First-principles data

C<sub>28</sub>H<sub>32</sub>Cl<sub>2</sub>MnN<sub>8</sub>O<sub>2</sub> (P-1, #2) was studied in r2SCAN+rVV10 shifted to the HSE06 gap, where its RI (long-wavelength limit) equals 1.68, its ε<sub>inf</sub> equals 2.84, its RI at 589 nm equals 1.71, its static electronic birefringence equals 0.135, its optical birefringence at 589 nm equals 0.146 and its Abbe value equals 38.
Zr<sub>2</sub>Ru<sub>3</sub>Bi<sub>2</sub> (R3m, #160) was studied in r2SCAN shifted to the HSE06 gap + spin-orbit coupling, where its RI (long-wavelength limit) equals 5.07, its ε<sub>inf</sub> equals 25.7, its RI at 589 nm equals 4.61, its static electronic birefringence equals 0.107, its optical birefringence at 589 nm equals 0.315 and its absorption threshold for vertical transitions at α = 1 μm⁻¹ equals 0.78 eV.
Within r2SCAN+rVV10 shifted to the HSE06 gap, K<sub>2</sub>HgSnSe<sub>4</sub> (I-42m, #121) is found to have a RI (long-wavelength limit) of 2.49, an ε<sub>inf</sub> of 6.22, a RI at 589 nm of 2.76, a static electronic birefringence of 0.290, an optical birefringence at 589 nm of 0.349 and an absorption threshold for vertical transitions at α = 1 μm⁻¹ of 2.51 eV.
ZrP<sub>2</sub>S<sub>6</sub> (P4<sub>2</sub>/m, #84) was studied in r2SCAN shifted to the HSE06 gap, where its RI (long-wavelength limit) equals 2.44, its ε<sub>inf</sub> equals 5.98, its RI at 589 nm equals 2.64, its static electronic birefringence equals 0.210, its optical birefringence at 589 nm equals 0.243 and its absorption threshold for vertical transitions at α = 1 μm⁻¹ equals 2.85 eV.
KCaAlH<sub>6</sub> (P312, #149) was studied in r2SCAN shifted to the HSE06 gap, where its RI (long-wavelength limit) equals 1.66, its ε<sub>inf</sub> equals 2.76, its RI at 589 nm equals 1.70, its static electronic birefringence equals 0.041, its optical birefringence at 589 nm equals 0.039 and its Abbe value equals 22.
Within r2SCAN shifted to the HSE06 gap, Rb<sub>3</sub>Tl<sub>3</sub>PbO<sub>8</sub> (R-3m, #166) is found to have a RI (long-wavelength limit) of 2.05, an ε<sub>inf</sub> of 4.22, a RI at 589 nm of 2.17, a static electronic birefringence of 0.138, an optical birefringence at 589 nm of 0.157 and an absorption threshold for vertical transitions at α = 1 μm⁻¹ of 2.77 eV.
Within r2SCAN+rVV10 shifted to the HSE06 gap, ordered Ba<sub>0.5</sub>Ca<sub>0.5</sub>InCl<sub>3</sub> (R3, #146) is found to have a RI (long-wavelength limit) of 1.90, an ε<sub>inf</sub> of 3.62, a RI at 589 nm of 1.97, a static electronic birefringence of 0.007, an optical birefringence at 589 nm of 0.018 and an Abbe value of 18.
RbTl2VSe4 (I-42m) was studied in r2SCAN+rVV10 shifted to the HSE06 gap, where its RI (long-wavelength limit) equals 2.73, its ε<sub>inf</sub> equals 7.45, its RI at 589 nm equals 3.26, its static electronic birefringence equals 0.382, its optical birefringence at 589 nm equals 0.707 and its absorption threshold for vertical transitions at α = 1 μm⁻¹ equals 2.29 eV.
CaV<sub>2</sub>O<sub>5</sub> (Cmcm, #63) was studied in r2SCAN+U shifted to the HSE06 gap, where its RI (long-wavelength limit) equals 1.87, its ε<sub>inf</sub> equals 3.50, its RI at 589 nm equals 1.91, its static electronic birefringence equals 0.189, its optical birefringence at 589 nm equals 0.192 and its Abbe value equals 29.
Cs<sub>3</sub>LaBi<sub>2</sub>Se<sub>6</sub> (C2/m, #12) was studied in r2SCAN+rVV10 shifted to the HSE06 gap, where its RI (long-wavelength limit) equals 2.67, its ε<sub>inf</sub> equals 7.13, its RI at 589 nm equals 2.99, its static electronic birefringence equals 0.187, its optical birefringence at 589 nm equals 0.301 and its absorption threshold for vertical transitions at α = 1 μm⁻¹ equals 2.94 eV.
Within r2SCAN+rVV10 shifted to the HSE06 gap, C13H10Br2N2O (C2/c) is found to have a RI (long-wavelength limit) of 1.84, an ε<sub>inf</sub> of 3.39, a RI at 589 nm of 1.90, a static electronic birefringence of 0.369, an optical birefringence at 589 nm of 0.423 and an Abbe value of 21.
Within r2SCAN+rVV10 shifted to the HSE06 gap, Cs2AmBr6 (P-3m1) is found to have a RI (long-wavelength limit) of 2.31, an ε<sub>inf</sub> of 5.33, a RI at 589 nm of 1.74, a static electronic birefringence of 0.475, an optical birefringence at 589 nm of 0.645 and an absorption threshold for vertical transitions at α = 1 μm⁻¹ of 0.85 eV.
Ca<sub>2</sub>CrN<sub>3</sub> (P-1, #2) was studied in r2SCAN shifted to the HSE06 gap, where its RI (long-wavelength limit) equals 2.56, its ε<sub>inf</sub> equals 6.55, its RI at 589 nm equals 2.88, its static electronic birefringence equals 0.435, its optical birefringence at 589 nm equals 0.642 and its absorption threshold for vertical transitions at α = 1 μm⁻¹ equals 2.19 eV.
Within r2SCAN+rVV10 shifted to the HSE06 gap, CsRb2TlCl6 (R-3) is found to have a RI (long-wavelength limit) of 1.67, an ε<sub>inf</sub> of 2.79, a RI at 589 nm of 1.71, a static electronic birefringence of 0.009, an optical birefringence at 589 nm of 0.009 and an Abbe value of 24.
Within r2SCAN+U shifted to the HSE06 gap, NaFe(AsO4)F (C2/c) is found to have a RI (long-wavelength limit) of 1.78, an ε<sub>inf</sub> of 3.17, a RI at 589 nm of 1.82, a static electronic birefringence of 0.076, an optical birefringence at 589 nm of 0.095 and an Abbe value of 25.
Au<sub>3</sub>ScO<sub>6</sub> (P-1, #2) was studied in r2SCAN shifted to the HSE06 gap, where its RI (long-wavelength limit) equals 2.39, its ε<sub>inf</sub> equals 5.73, its RI at 589 nm equals 2.52, its static electronic birefringence equals 0.515, its optical birefringence at 589 nm equals 0.594 and its absorption threshold for vertical transitions at α = 1 μm⁻¹ equals 2.76 eV.